DFT results

Q: What does ωB97X-D3(BJ) give for gaseous TiCpCl3⁻ (doublet, anion of: trichloro(cyclopentadienyl)titanium)?
A: The min. Ti-C distance (centre to ligand) is 2.327 Å, the longest center-to-ligand Ti–C distance is 2.423 Å, the central atom–ligand distance d(Ti–Cl) is 2.339 Å, the smallest ∠(Cl–Ti–Cl) is 100 deg, the θ$_{max}$(Cl–Ti–Cl) is 105 deg and the minimum Cl–Ti–Cp angle is 112 deg.

Q: What does ωB97X-D3(BJ) give for gaseous TiCpMe3 (name: (cyclopentadienyl)trimethyltitanium)?
A: The min. Ti-C distance (centre to ligand) is 2.078 Å, the longest center-to-ligand Ti–C distance is 2.368 Å, the smallest ∠(C–Ti–C) is 103 deg, the θ$_{max}$(C–Ti–C) is 104 deg and the angle between the Ti–C bond and the Ti–Cp centroid vector is 115 deg.

Q: What does ωB97X-D3(BJ) give for gaseous TiCp(OH)2 (name: (cyclopentadienyl)dihydroxotitanium)?
A: The min. Ti-C distance (centre to ligand) is 2.347 Å, the longest center-to-ligand Ti–C distance is 2.374 Å, the central atom–ligand distance d(Ti–O) is 1.824 Å, the minimum Cp–Ti–O angle is 122 deg, the largest cyclopentadienyl–Ti–O angle is 124 deg and the O–Ti–O valence angle is 114 deg.

Q: What does ωB97X-D3(BJ) give for gaseous TiCp (name: (cyclopentadienyl)titanium) (remark: a ground state's spin is unsure)?
A: The min. Ti-C distance (centre to ligand) is 2.346 Å and the longest center-to-ligand Ti–C distance is 2.412 Å.

Q: What does ωB97X-D3(BJ) give for gaseous TiCp2Me (name: bis(cyclopentadienyl)(methyl)titanium)?
A: The min. Ti-C distance (centre to ligand) is 2.159 Å, the longest center-to-ligand Ti–C distance is 2.379 Å, the angle between the Ti–C bond and the Ti–Cp centroid vector is 110 deg and the angle between the Ti–Cp centroid vectors is 139 deg.

Q: What does ωB97X-D3(BJ) give for gaseous TiCpF3⁻ (doublet, anion of: (cyclopentadienyl)trifluorotitanium)?
A: The min. Ti-C distance (centre to ligand) is 2.388 Å, the longest center-to-ligand Ti–C distance is 2.542 Å, the min. Ti-F distance (centre to ligand) is 1.865 Å, the longest center-to-ligand Ti–F distance is 1.895 Å, the minimum Cp–Ti–F angle is 110 deg and the largest cyclopentadienyl–Ti–F angle is 126 deg.

Q: What does PBE0-D3(BJ) give for gaseous TiCp2Br2?
A: The shortest center-to-ligand Ti-C distance is 2.346 Å, the longest Ti–C coordination distance at the Ti center is 2.398 Å, the Ti-Br bond length (central atom to ligand) is 2.494 Å, the IAO charge on the central Ti is 1.14 e and the Q$_{Bader}$ of the central Ti is 1.82 e.

Q: What does ωB97X-D3(BJ) give for gaseous Ti(C5Me5) (name: (pentamethylcyclopentadienyl)titanium) (remark: a ground state's spin is unsure)?
A: The min. Ti-C distance (centre to ligand) is 2.318 Å and the longest center-to-ligand Ti–C distance is 2.379 Å.